Computed values

Ta3Ru (Fm-3m), (110) surface, 9.0 Å film by r²SCAN => theoretical energy gap 0.0 eV
FeNbRu2 (P4/mmm), (110) surface plane, 6.6 Å thick layer by HSE => theoretical energy gap 0.0 eV
AlNY3 (Pm-3m) by HSE => theoretical energy gap 0.0 eV
Fe2GeO5 (Cmcm) by HSE => theoretical energy gap 2.5 eV
Al2SbBi (I-42d), (110) surface, 8.8 Å film by HSE => theoretical energy gap 1.1 eV
AgCu2Sn3 (R-3c) by HSE => theoretical energy gap 0.0 eV
Al5LaNi2 (Immm), (010) surface plane, 17.5 Å thick layer by HSE12s+SOC => theoretical energy gap 0.0 eV
AsGePZn (Cc), (010) surface plane, 15.7 Å thick layer by r2SCAN+D3(BJ) => theoretical energy gap 0.7 eV
CaNi2In2 (I4/mmm), (100) surface, 4.3 Å film by HSE => theoretical energy gap 0.0 eV
K2CdSbH (P21/m), (100) surface, 21.2 Å film by HSEsol => theoretical energy gap 1.3 eV
Ge2NbO6Y (Amm2) by LDA => theoretical energy gap 2.9 eV
FeO6RuSr (P312) by HSE (remark: doubtful) => theoretical energy gap 1.7 eV
Se8SnV2Zr (C2) by PBEsol+DMFT (remark: doubtful: the cells may differ in a second way, such as a distortion that only some of them made, so their differences needn't come from the stated change) => theoretical energy gap 0.0 eV
AlSr (R-3m), (11-20) surface plane, 11.2 Å thick layer by HSE => theoretical energy gap 0.0 eV
CsSrBiBr6 (P312), (11-20) surface, 7.6 Å film by HSE => theoretical energy gap 4.3 eV
As3GaIn2 (C222_1), (110) surface plane, 17.0 Å thick layer by HSE => theoretical energy gap 1.3 eV
TaV3CrRh (Pm) by HSE => theoretical energy gap 0.0 eV
Cr3N2, slab cut parallel to the (0001) plane, ~7 Å thick, outermost N replaced by C by r²SCAN => theoretical energy gap 0.0 eV
Hf4PSi (P4/mcc), (101) surface plane, 6.0 Å thick layer by HSE => theoretical energy gap 0.0 eV
Cd2S2TeZn (Imm2) by sX-LDA => theoretical energy gap 1.0 eV
PtSe (P6_3/mmc) by SCAN => theoretical energy gap 0.0 eV
Cl6Cs2Se (Fm-3m), (110) surface plane, 10.9 Å thick layer by HSE12s => theoretical energy gap 3.6 eV
Ge4Hf4NbV (P4/m) by GGA-PBEsol => theoretical energy gap 0.0 eV
InNiO3 (Pnma), (001) surface plane, 7.6 Å thick layer by r²SCAN => theoretical energy gap 0.0 eV